Calculated properties

Within PBEsol, zinc-blende GeSi (ordered model) is found to have a Ge–Si distance to the 4 nearest Si neighbors of 2.41 Å and a stretching force constant between germanium and each of its 4 nearest silicon atoms of 7.2 eV/Å².
Within HSE06, Ge on C's site in 4H-SiC [P63mc] (4H polytype, hexagonal (h) C site, charge +2, 2 unpaired electrons) (remark: its small supercell probably lowers the symmetry; rough, as its electronic state depends on the k-points) is found to have a dNN(Ge–Si) of 2.18 Å, a Ge–Si distance to the 2nd nearest Si atom of 2.23 Å, a Ge–Si distance (3rd nearest Si atom) of 2.24 Å and a 4th shortest Ge–Si interatomic distance of 2.28 Å.